We ran rev-vdW-DF2 on CH3C(O)CHCHCHCH* on Ru(0001) (remark: this method missed its lab check) and found that its ΔE_f (vs. CH4(g), H2O(g), H2(g)) is 4.26 eV.

We ran one-shot HSE06 on r²SCAN+rVV10 orbitals and geometries on an unsupported (110) slab of rutile SnO2 (space group P42/mnm) containing 3 cation layers (clean slab) (remark: not checked against measurements; a one-shot gap may be too wide; the k-mesh can miss a band edge) and found that its mean of the top- and bottom-surface EAs is 6.13 eV and its calculated band gap E_g (counting any surface states) is 2.29 eV.

When the step Al(CH3)(ad) + H(ad) → CH4(ad) + Al(ad) on the Rh (111) facet is calculated with rev-vdW-DF2, the length of the breaking Al-C bond in the transition state is 2.15 Å, the TS C···H distance (bond formation) is 1.46 Å, the ν‡ (magnitude of the imaginary frequency, fixed slab) is 1224 cm⁻¹, the transition-state net Bader charge of the adsorbate is 1.37 e and the ΔZPE‡ (forward) is -0.02 eV.

We ran DD-r²SCAN on Al_Si in sinoite (disilicon dinitride oxide) (spin-polarized, total moment 1 μB at charge state 0 and 0 μB at charge state -1) (remark: the carrier changes its orbital on the way; such barriers missed their lab check, and real ones can be far lower) and found that its non-radiative hole-capture barrier by Marcus theory, starting from charge state -1 is 0.06 eV.

We ran r²SCAN+rVV10 on a Si atom (bonded to 3 H and N; one of 2 alike) of gaseous disilazane (isolated molecule) and found that its smallest bond length d(Si–H) is 1.48 Å, its length of the longest silicon–hydrogen bond is 1.49 Å and its Si-N bond distance is 1.72 Å.

We ran r²SCAN+rVV10 on the reaction Ca* + Hhfac(g) → Ca(hfac)* + H* (on O) at a top Ca atom (originally bonded to 5 O) on clean (100) surface of CaO (1.37 nm² supercell) (remark: not checked against measurements) and found that its ΔE_uptake of the ligand is -3.15 eV.

When gaseous Ta(NH2)5 (name: pentaamidotantalum) is calculated with r²SCAN-D4//ωB97X-D3(BJ) (remark: not checked against measurements), the IE_v is 7.74 eV, the IP_ad is 7.36 eV, the EA_ad is -0.17 eV and the vertical detachment energy of the anion is 0.36 eV.

We ran HSE on an O vacancy with 2 Al in place of 2 Hf beside it near the interface of amorphous HfO2 on amorphous In3GaZn2O8 (0.1 Å into the amorphous HfO2 from interface 1) (remark: one site in one model; a nearby site is lower; a lower state of another sort isn't counted; includes a wider rearrangement of the stack; this method missed its lab check) and found that its E(+2/0) − E_V, with E_V of amorphous In3GaZn2O8 is 0.86 eV.

We ran r²SCAN+rVV10 on the reaction Al-N + HBr → Al-Br + H-N of one molecule with one Al-N bond in amorphous AlN (at one 1.86 Å bond picked for a low transition state, with the attacked Al bonded to 4 N, and the leaving N to 4 Al at angles of 86°, 107° and 162° to the bond, in the product) (remark: a learned potential made the glass; other bonds change too; the molecule falls apart with no barrier; the attacked bond doesn't fully break) and found that its Al–N distance for the scissile bond (attacked to departing atom) is 2.03 Å, its Al–Br distance (attacked atom to the molecule's Br) is 2.57 Å, its separation between the incoming molecule's Br and the transferred H is 2.28 Å and its distance between the leaving N and the transferred H is 1.04 Å.

We ran r²SCAN on HSE06 geometries on Si on Hf's site next to interstitial H in monoclinic HfO2 (P21/c) (charge 0, spin 1/2, about C1 symmetry, nucleus: Si with 3 O at 1.64 to 1.67 Å, part of the defect and with the most spin) (remark: this charge is never the stable one; the isotropic part lacks core polarization) and found that its isotropic hyperfine interaction with the ²⁹Si nucleus is -1100 MHz and its silicon-29 dipolar hyperfine coupling constant (A∥ − A_iso)/2 is -55.3 MHz.

We ran HSE06 on r²SCAN geometries on a Ga atom (bonded to 5 O; to 4 O without the defect; 3.44 Å from the defect) at an O vacancy holding one H (charge +1; as H on metal; the missing O was bonded to 2 In and 2 Ga; nearest metals Ga at 1.8 Å, Ga at 2.2 Å, In at 2.3 Å, In at 2.7 Å and Ga at 3.5 Å) in amorphous In-Ga oxide (In:Ga = 1:2) (remark: such values missed their lab check; a learned potential made the glass; includes a lasting rearrangement of the glass) and found that its quadrupole interaction constant C_Q of the ⁷¹Ga nucleus is -19.2 MHz.

We ran r²SCAN+rVV10 on orthorhombic Pca2_1 Hf0.5Zr0.5O2 with Gd and Ge on 6.25% and 3.12% of the cation sites and compensating V_O on 1.56% of the O sites (at zero stress, one Zr15Hf14Gd2GeO63 SQS realization, spatially uniform switching, roles of polar and spacer layers exchanged) (remark: not checked against measurements) and found that its activation barrier for ferroelectric switching is 38.2 meV per formula unit, its energy difference between the reversed and initial states at fixed dopant positions is 23.0 meV per formula unit and its half the switched polarization along c is 45.7 μC/cm².

When the gas-phase dissociative ionization e⁻ + GaHI2 → GaHI⁺ + I + 2 e⁻ is calculated with B2GP-PLYP-D3(BJ)//ωB97X-D3(BJ) (remark: not checked against measurements), the 0 K thermochemical threshold energy is 10.19 eV.

When orthorhombic Pca2_1 Hf0.5Zr0.5O2 with Gd and Ce on 6.25% and 3.12% of the cation sites and compensating V_O on 1.56% of the O sites (σ = 0, Zr15Hf14Gd2CeO63 SQS (one configuration), monodomain, direction 1 = longest axis, direction 3 = +P defined from the fluorite structure) is calculated with r²SCAN+rVV10 (remark: not checked against measurements), the piezoelectric stress constant e33 is -1.43 C/m², the piezoelectric stress constant e31 is -1.22 C/m², the piezoelectric stress constant e32 is -1.62 C/m², the piezoelectric stress constant e15 is -0.13 C/m² and the piezoelectric stress constant e24 is 0.66 C/m².

When an O atom (bonded to 3 Zn at 1.88 to 1.91 Å; 0.8 Å into the ZnO from the interface) in a stack of a-Al2O3/ZnO(11-20) heterostructure is calculated with HSE (remark: one small model of the interface), the net charge on O from ground-state IAO population analysis is -1.40 e.

We ran LAK with a full core hole on r²SCAN geometries on an O atom (neighbours In at 2.04 Å (which has 5 O), In at 2.07 Å (6 O), In at 2.14 Å (6 O), In at 2.45 Å (7 O)) in amorphous oxide with a metal composition of In:Ga:Zn = 10:1:1 (defect-free cell from quench 4, reconstructed into a lower-energy geometry, 1 eV spectral smearing, energy scale anchored to the experimental peak of ZnO) (remark: such values missed their lab check; a learned potential made the glass) and found that its O K-edge absorption onset at a cross section of 0.25 Mb is 531.66 eV, its normalized first moment of the O K-edge XAS spectrum over 528–548 eV is 538.64 eV, its O K-edge XAS peak position (1st of 3 peaks) is 533.7 eV, its hν at the 2nd of 3 O K-edge absorption maxima is 538.4 eV and its O K-edge photoabsorption peak location (no. 3 of 3) is 546.5 eV.

We ran rev-vdW-DF2//r²SCAN+rVV10 on the reaction Si-H* + HfCl4 → Si-HfCl3* + HCl on β-Si3N4(0001) with a mixed termination of Si-H at 6.0 nm⁻² and NH at 6.0 nm⁻² (surface cell area 1.50 nm²) (remark: not checked against measurements) and found that its ΔE_r for forming the adsorbed products from the non-interacting reactants is 1.47 eV, its overall reaction energy, separated reactants to separated products is 1.62 eV and its by-product desorption energy is 0.15 eV.

We ran r²SCAN+rVV10 on the reaction MoCl5 → MoCl4* + Cl* at a full inhibitor layer of ethanethiol (bound by EtSH → C2H5S* + ½ H2; 5.9 per nm²), less one molecule per cell, on bare Mo(110) surface (surface cell area 1.54 nm²) (remark: not checked against measurements; an unconfirmed saddle; the inhibitors move aside, over an unknown barrier) and found that its ΔE‡ relative to the separated reactants is -3.83 eV and its activation barrier relative to the adsorbed state is 0.12 eV.

When the removal of one surface atom as InBr3(g) on rearranged OH-terminated amorphous InGaZnO4 with 6.9 OH/nm² replaced by Br (1.16 nm² supercell) is calculated with HSE06//r²SCAN+rVV10 (remark: not checked against measurements; a rebuilt layer, which a real surface needn't reach; an upper bound; one patch of a glass that a learned potential made), the lowest removal energy found among the sites, with any ligands supplied by the surface is 2.73 eV.

When an O atom (bonded to 3 Ga; 3.22 Å from the defect) at an O vacancy (charge +2; the missing O was bonded to 2 Ga and 1 Zn; nearest metals Zn at 2.6 Å, Ga at 2.9 Å, Ga at 3.0 Å, Ga at 3.1 Å and Ga at 3.2 Å) in gallium zinc oxide (amorphous, 2 Ga per 1 Zn) is calculated with r²SCAN (remark: such values missed their lab check; a learned potential made the glass), the ¹⁷O quadrupole coupling constant (C_Q) is 5.79 MHz and the EFG asymmetry parameter η is 0.57.

When the surface step HI* + O* → OH* + I* over Al/Ir-terminated IrAl(110) is calculated with RPBE//rev-vdW-DF2 (remark: the top lies below the separated reactants or products), the reaction barrier referenced to the separately adsorbed reactants is -0.03 eV.

We ran r²SCAN+rVV10 on a ferroelectric Pca2_1 Hf0.5Zr0.5O2(001) film sandwiched between Zr(0001) electrodes under short-circuit conditions (8 cation planes thick, ordered alloy, hcp Zr strained to fit the film, abrupt single-domain model, polarization counted from cubic fluorite, at the interface that the polarization points toward) (remark: not checked against measurements; the electrode is strained by up to 6.6%; an electrode reconstructed) and found that its vertical distance between the outermost film cations and the electrode's surface plane is 2.66 Å, its corrugation of the electrode plane nearest the film is 1.01 Å, its Bader charge per unit area of the electrode half nearer the interface is 3.13 e/nm², its avg. Bader charge, outermost film O is -1.39 e and its maximum protrusion of film oxygen beyond the film's outermost cations is 1.24 Å.

We ran RPBE//rev-vdW-DF2 on the reaction SiF2I2* → SiFI2* + F* on Si-terminated NiSi2(111) (remark: only an estimate, as no saddle converged; the reactant is unbound in this method, so this means little) and found that its intrinsic activation energy of the surface step, from the adsorbed reactant is 0.77 eV.

When an O atom (bonded to 2 In and 1 Ga at 1.83 to 2.16 Å) in amorphous oxide with a metal composition of In:Ga:Zn = 1:1:2 (defect-free quenched configuration #6) is calculated with r²SCAN (remark: such values missed their lab check; a learned potential made the glass), the ¹⁷O quadrupole coupling constant (C_Q) is 5.82 MHz and the EFG asymmetry parameter η is 0.06.